NiInSn (F4̄3m, No. 216) by PBEsol+DMFT → largest long-lived d-shell local moment in the paramagnetic state 0.041 μ_B, max. d-shell μ_inst 0.943 μ_B, m*/m_band 1.107